GGA-PBEsol gives the neutral Ca_Sr defect in orthorhombic SrCa2Ir [Cmcm, orthorhombic] (vs. pure elements, 24 atoms/cell) a defect formation energy of -0.09 eV.
GGA-PBEsol predicts that the neutral V_Mn defect (site 1 of 3) in rhombohedral Mn3WO6 [R3, rhombohedral] (vs. pure elements, 40 atoms/cell) has a defect formation energy of 0.61 eV.
LAK predicts that the neutral S_Ge defect in tetragonal Sr4GeS5 [I4, tetragonal] (vs. pure elements, 40 atoms/cell) (remark: doubtful: it includes the strain energy of another functional's geometry) has a defect formation energy of 2.02 eV.
r²SCAN predicts that a neutral Y vacancy (site 1 of 2) in NaY2AgSe4 [P2/m] (32-atom cell, from the pure elements) has a defect formation energy of 7.43 eV.
LDA gives the neutral V_Cd defect in rhombohedral ordered Cd0.25Hg0.75Se0.75Te0.25 [R3m, rhombohedral] (vs. pure elements, 32 atoms/cell) (remark: doubtful: it includes the strain energy of another functional's geometry) a defect formation energy of 2.50 eV.
HSE06 predicts that the neutral V_Sn defect in tetragonal Zn2SnSe4 [I-42m, tetragonal] (vs. pure elements, 35 atoms/cell) has a defect formation energy of 2.53 eV.
HSE06 gives the neutral Pt_Ge defect (site 1 of 3) in tetragonal Ca2Pt3AgGe4 [P-4m2, tetragonal] (vs. pure elements, 30 atoms/cell) (remark: doubtful: it includes the strain energy of another functional's geometry) a defect formation energy of 0.45 eV.
PET-OMat-S (machine-learned potential) gives a neutral Si-on-C antisite in Sn2Si5C [Pm] (32-atom cell, from the pure elements) a defect formation energy of -2.63 eV.